Calculated properties

Calculations on In3Cu5O4 (Pm) with DFT-PBE yield a min. Cu–1NN distance of 1.804 Å and a longest Cu bond length in the first coordination shell of 1.879 Å.

With DFT-PBE, we obtain for InCu7O4 (P2/m) a min. Cu–1NN distance of 1.858 Å and a longest Cu bond length in the first coordination shell of 1.891 Å.

With DFT-PBEsol, we obtain for monoclinic ScCu2InO4 (scandium copper indium oxide) (C2/m) (uniaxial [001] strain of +3%, laterally clamped) (remark: doubtful) a min. Cu–1NN distance of 1.825 Å and a longest Cu bond length in the first coordination shell of 1.834 Å.